DFT results

threefold vacancy beside Ti in HfO2 at Δμ(O) = −3 eV was studied in VASP (PBEsol, Makov-Payne), where its optical trap depth of the first electron equals 2.40 eV and its E_bind equals 0.485 eV.

V_O3 (threefold site) adjacent to Ge and Sc in ZrO2 with Δμ(O) = −3.9 eV was studied in VASP (PBEsol, Makov-Payne), where its optical trap depth of the first electron equals 2.59 eV, its effective correlation energy U_eff equals -0.563 eV and its E_bind equals 1.37 eV.